Simulation summary

crystal & space group & system & functional & remark & r2SCAN adsorption energy of N relative to that of O [eV] \\
\hline
Ru8B3 & #194 & slab: large & DFT (r2SCAN) & −0.62 eV on another face & -0.33 \\